Computed values

Task: estimate the PET-MAD-S 1.6 (machine-learned potential) result for ordered Ga₀.₂₅Al₀.₇₅As₀.₅P₀.₅ (P3m1, No. 156).
Answer: formation energy -0.61 eV per atom

Q: What does BEEF-vdW give for LiAgK₂TeSe (I2₁2₁2₁, No. 24) (remark: doubtful: it includes the strain energy of another functional's geometry)?
A: The formation energy is -0.91 eV per atom.